Simulation summary

Q: What does r2SCAN give for O-for-N substitution at the (10-12) twin interface in WC-type TaN (1 solute atom per 0.69 nm²) (remark: not checked against measurements)?
A: The solute binding energy at the most stable site relative to a substitutional site in bulk TaN, negative if bound is -1.27 eV.